Heusler Co2TiGe, double counting: fixed, kelvin: 600 by r2SCAN+DMFT at 600 K with a fixed double counting -> DMFT magnetic-ion character of the band-edge states (lesser of the two edge values, 0 if there is no gap or a broad band defines it) 0.00 %
FeNiSi (space group Pnma), double counting: fixed, kelvin: 600 by r2SCAN+DMFT at 600 K with a fixed double counting -> DMFT magnetic-ion character of the band-edge states (lesser of the two edge values, 0 if there is no gap or a broad band defines it) 0.00 %
CuNi3O6 (space group Cmmm), double counting: following, kelvin: 600 by r2SCAN+DMFT at 600 K -> DMFT magnetic-ion character of the band-edge states (lesser of the two edge values, 0 if there is no gap or a broad band defines it) 0.00 %
hcp Fe (space group P63/mmc), double counting: fixed, kelvin: 600 by r2SCAN+DMFT at 600 K with a fixed double counting -> DMFT magnetic-ion character of the band-edge states (lesser of the two edge values, 0 if there is no gap or a broad band defines it) 0.00 %
tetragonal spinel CuRh2O4, double counting: following, kelvin: 600 by r2SCAN+DMFT at 600 K with no U on the anions -> DMFT magnetic-ion character of the band-edge states (lesser of the two edge values, 0 if there is no gap or a broad band defines it) 0.00 %
TaMn2B4 (space group Immm), double counting: fixed, kelvin: 600 by r2SCAN+DMFT at 600 K with a fixed double counting -> DMFT magnetic-ion character of the band-edge states (lesser of the two edge values, 0 if there is no gap or a broad band defines it) 0.00 %
V3Si2O8 (space group Cmce), double counting: fixed, kelvin: 600 by r2SCAN+DMFT at 600 K with a fixed double counting -> DMFT magnetic-ion character of the band-edge states (lesser of the two edge values, 0 if there is no gap or a broad band defines it) 0.00 %
Y3FeGe3 (space group C2/m), double counting: fixed, kelvin: 600 by r2SCAN+DMFT at 600 K with a fixed double counting -> DMFT magnetic-ion character of the band-edge states (lesser of the two edge values, 0 if there is no gap or a broad band defines it) 0.00 %
W3Mn3B4 (space group Amm2), double counting: fixed, kelvin: 600 by r2SCAN+DMFT at 600 K with a fixed double counting -> DMFT magnetic-ion character of the band-edge states (lesser of the two edge values, 0 if there is no gap or a broad band defines it) 0.00 %
Y6MnBi2 (space group P-62m), j: 1.0, double counting: fixed, kelvin: 600 by r2SCAN+DMFT at 600 K with J = 1 eV and a fixed double counting -> DMFT magnetic-ion character of the band-edge states (lesser of the two edge values, 0 if there is no gap or a broad band defines it) 0.00 %
Co3B (space group Pnma), double counting: fixed, kelvin: 600 by r2SCAN+DMFT at 600 K with a fixed double counting -> DMFT magnetic-ion character of the band-edge states (lesser of the two edge values, 0 if there is no gap or a broad band defines it) 0.00 %
wolframite NiWO4, double counting: following, kelvin: 600 by r2SCAN+DMFT at 600 K -> DMFT magnetic-ion character of the band-edge states (lesser of the two edge values, 0 if there is no gap or a broad band defines it) 4 %
FeCo2B (space group Pnma), double counting: fixed, kelvin: 600 by r2SCAN+DMFT at 600 K with a fixed double counting -> DMFT magnetic-ion character of the band-edge states (lesser of the two edge values, 0 if there is no gap or a broad band defines it) 0.00 %
Mn4Fe3Al2 (space group P-1), double counting: fixed, kelvin: 600 by r2SCAN+DMFT at 600 K with a fixed double counting -> DMFT magnetic-ion character of the band-edge states (lesser of the two edge values, 0 if there is no gap or a broad band defines it) 0.00 %